{"formula": "alpha-NiS", "sg": "P63/mmc", "case": "interstitial N", "xc": "r2SCAN", "remark": "may include the filling of a band", "binding energy for single-N insertion [eV]": -2.68}
{"formula": "Ge1 Ta2", "sg": "Pnma, orthorhombic", "case": "Nᵢ", "xc": "r2SCAN", "binding energy for single-N insertion [eV]": 0.09, "volume change on inserting one N atom [Å3]": 8.7, "net spin moment change of the simulation cell after inserting one nitrogen atom [Bohr magnetons]": 0.00}
{"formula": "Ge2 Lu2 O7", "sg": "C2/m, monoclinic", "case": "Nᵢ", "xc": "r2SCAN", "remark": "with the framework broken", "binding energy for single-N insertion [eV]": -3.64}
{"formula": "LaNi5Ge3", "sg": "Cmcm", "case": "interstitial N", "xc": "r2SCAN", "binding energy for single-N insertion [eV]": -0.59, "volume change on inserting one N atom [Å3]": 7.9, "net spin moment change of the simulation cell after inserting one nitrogen atom [Bohr magnetons]": 0.00}
{"formula": "Hf3ZrN2", "sg": "C2/m", "case": "interstitial N", "xc": "r2SCAN", "binding energy for single-N insertion [eV]": 3.76, "volume change on inserting one N atom [Å3]": -1.3, "net spin moment change of the simulation cell after inserting one nitrogen atom [Bohr magnetons]": 0.00}
{"formula": "Ti3P-type Ta₃Si", "case": "Nᵢ", "xc": "r2SCAN", "binding energy for single-N insertion [eV]": 1.15, "volume change on inserting one N atom [Å3]": 4.3, "net spin moment change of the simulation cell after inserting one nitrogen atom [Bohr magnetons]": 0.00}
{"formula": "Ge1 La1 Mg1 Si1", "sg": "I4₁/amd, tetragonal", "case": "Nᵢ", "xc": "r2SCAN", "binding energy for single-N insertion [eV]": 1.74, "volume change on inserting one N atom [Å3]": 3.2, "net spin moment change of the simulation cell after inserting one nitrogen atom [Bohr magnetons]": 0.00}
{"formula": "Hf3ZrN", "sg": "Cm", "case": "interstitial N", "xc": "r2SCAN", "binding energy for single-N insertion [eV]": 3.89, "volume change on inserting one N atom [Å3]": 0.2, "net spin moment change of the simulation cell after inserting one nitrogen atom [Bohr magnetons]": 0.00}
{"formula": "Cu4 Si1", "sg": "I4/m, tetragonal", "case": "Nᵢ", "xc": "r2SCAN", "binding energy for single-N insertion [eV]": -1.59, "volume change on inserting one N atom [Å3]": 10.6, "net spin moment change of the simulation cell after inserting one nitrogen atom [Bohr magnetons]": 0.00}
{"formula": "In3Te2", "sg": "R-3m", "case": "interstitial N", "xc": "r2SCAN+rVV10", "binding energy for single-N insertion [eV]": -1.22, "volume change on inserting one N atom [Å3]": 4.4, "net spin moment change of the simulation cell after inserting one nitrogen atom [Bohr magnetons]": 0.00}
{"formula": "Al1 O6 Ta2", "sg": "P4₂/mnm, tetragonal", "case": "Nᵢ", "xc": "r2SCAN", "binding energy for single-N insertion [eV]": -0.64, "volume change on inserting one N atom [Å3]": -4.6, "net spin moment change of the simulation cell after inserting one nitrogen atom [Bohr magnetons]": 3}
{"formula": "Al1 Ga2 Ge5 Ti4", "sg": "I4̄m2, tetragonal", "case": "Nᵢ", "xc": "r2SCAN", "binding energy for single-N insertion [eV]": 0.78, "volume change on inserting one N atom [Å3]": 8.1, "net spin moment change of the simulation cell after inserting one nitrogen atom [Bohr magnetons]": 0.00}
{"formula": "Mg1 N1 Zr2", "sg": "R3̄m, rhombohedral", "case": "Nᵢ", "xc": "r2SCAN", "binding energy for single-N insertion [eV]": 2.53, "volume change on inserting one N atom [Å3]": -3.8, "net spin moment change of the simulation cell after inserting one nitrogen atom [Bohr magnetons]": 0.00}
{"formula": "α-Al₂O₃", "sg": "R3̄c, rhombohedral", "case": "Nᵢ", "xc": "r2SCAN", "binding energy for single-N insertion [eV]": -7.12, "volume change on inserting one N atom [Å3]": 11.0, "net spin moment change of the simulation cell after inserting one nitrogen atom [Bohr magnetons]": 1}
{"formula": "Si11 Y8", "sg": "Imm2, orthorhombic", "case": "Nᵢ", "xc": "r2SCAN", "binding energy for single-N insertion [eV]": 0.79, "volume change on inserting one N atom [Å3]": 4.4, "net spin moment change of the simulation cell after inserting one nitrogen atom [Bohr magnetons]": 0.00}
{"formula": "As1 Pt4 Si2 Sr2", "sg": "I4̄m2, tetragonal", "case": "Nᵢ", "xc": "r2SCAN", "binding energy for single-N insertion [eV]": -0.16, "volume change on inserting one N atom [Å3]": 28.1, "net spin moment change of the simulation cell after inserting one nitrogen atom [Bohr magnetons]": 0.00}
{"formula": "Mo2 Si1", "sg": "I4/mcm, tetragonal", "case": "Nᵢ", "xc": "r2SCAN", "binding energy for single-N insertion [eV]": -0.63, "volume change on inserting one N atom [Å3]": 9.6, "net spin moment change of the simulation cell after inserting one nitrogen atom [Bohr magnetons]": 0.00}
{"formula": "C7 Nb10", "sg": "C2/m, monoclinic", "case": "Nᵢ", "xc": "LDA", "binding energy for single-N insertion [eV]": 3.07, "volume change on inserting one N atom [Å3]": 0.4, "net spin moment change of the simulation cell after inserting one nitrogen atom [Bohr magnetons]": 0.00}
{"formula": "B8 Ga1 Ni9", "sg": "Cmcm, orthorhombic", "case": "Nᵢ", "xc": "r2SCAN", "binding energy for single-N insertion [eV]": -1.98, "volume change on inserting one N atom [Å3]": 10.2, "net spin moment change of the simulation cell after inserting one nitrogen atom [Bohr magnetons]": 0.00}
{"formula": "Au5 Pd7", "sg": "C2/m, monoclinic", "case": "Nᵢ", "xc": "r2SCAN", "binding energy for single-N insertion [eV]": -1.64, "volume change on inserting one N atom [Å3]": 11.0, "net spin moment change of the simulation cell after inserting one nitrogen atom [Bohr magnetons]": 0.00}
{"formula": "Ir1 N2", "sg": "P2₁/c, monoclinic", "case": "Nᵢ", "xc": "r2SCAN", "binding energy for single-N insertion [eV]": -5.31, "volume change on inserting one N atom [Å3]": 12.1, "net spin moment change of the simulation cell after inserting one nitrogen atom [Bohr magnetons]": 1}
{"formula": "Sc6IrO12", "sg": "R-3", "case": "interstitial N", "xc": "r2SCAN", "binding energy for single-N insertion [eV]": -3.22, "volume change on inserting one N atom [Å3]": 11.3, "net spin moment change of the simulation cell after inserting one nitrogen atom [Bohr magnetons]": 1}
{"formula": "Ge3 Pt2", "sg": "Pnma, orthorhombic", "case": "Nᵢ", "xc": "r2SCAN", "binding energy for single-N insertion [eV]": -1.57, "volume change on inserting one N atom [Å3]": 6.2, "net spin moment change of the simulation cell after inserting one nitrogen atom [Bohr magnetons]": 0.00}
{"formula": "Hg2CdTe2S", "sg": "Cmc21", "case": "interstitial N", "xc": "r2SCAN+rVV10", "remark": "may include the filling of a band", "binding energy for single-N insertion [eV]": -3.04}
{"formula": "SmPt4Al6", "sg": "P-6m2", "case": "interstitial N", "xc": "r2SCAN", "remark": "4f moments left out", "binding energy for single-N insertion [eV]": -0.39, "volume change on inserting one N atom [Å3]": 7.3, "net spin moment change of the simulation cell after inserting one nitrogen atom [Bohr magnetons]": 0.00}
{"formula": "Ge1 Si3 Ti4", "sg": "P2₁/m, monoclinic", "case": "Nᵢ", "xc": "r2SCAN", "binding energy for single-N insertion [eV]": -0.41, "volume change on inserting one N atom [Å3]": 5.9, "net spin moment change of the simulation cell after inserting one nitrogen atom [Bohr magnetons]": 0.00}
{"formula": "Ag1 Cu7", "sg": "Fm3̄m, cubic", "case": "Nᵢ", "xc": "r2SCAN", "binding energy for single-N insertion [eV]": -1.47, "volume change on inserting one N atom [Å3]": 8.9, "net spin moment change of the simulation cell after inserting one nitrogen atom [Bohr magnetons]": 0.00}
{"formula": "beta-Si₃N₄", "case": "Nᵢ", "xc": "r2SCAN", "binding energy for single-N insertion [eV]": -4.98, "volume change on inserting one N atom [Å3]": 11.4, "net spin moment change of the simulation cell after inserting one nitrogen atom [Bohr magnetons]": 1}
{"formula": "Ca1 Ni1 O9 P2 V1", "sg": "Pnma, orthorhombic", "case": "Nᵢ", "xc": "r2SCAN+U", "binding energy for single-N insertion [eV]": -3.47, "volume change on inserting one N atom [Å3]": 11.0, "net spin moment change of the simulation cell after inserting one nitrogen atom [Bohr magnetons]": 1}
{"formula": "Cd1 Hg3 Te4", "sg": "P4̄3m, cubic", "case": "Nᵢ", "xc": "r2SCAN+rVV10", "binding energy for single-N insertion [eV]": -3.48, "net spin moment change of the simulation cell after inserting one nitrogen atom [Bohr magnetons]": 1}
{"formula": "S1 Ti2", "sg": "Pnnm, orthorhombic", "case": "Nᵢ", "xc": "r2SCAN", "binding energy for single-N insertion [eV]": 3.51, "volume change on inserting one N atom [Å3]": 2.3, "net spin moment change of the simulation cell after inserting one nitrogen atom [Bohr magnetons]": 0.00}
{"formula": "C4 Ti2 V3", "sg": "C2/m, monoclinic", "case": "Nᵢ", "xc": "r2SCAN", "binding energy for single-N insertion [eV]": 2.62, "volume change on inserting one N atom [Å3]": 0.9, "net spin moment change of the simulation cell after inserting one nitrogen atom [Bohr magnetons]": 0.00}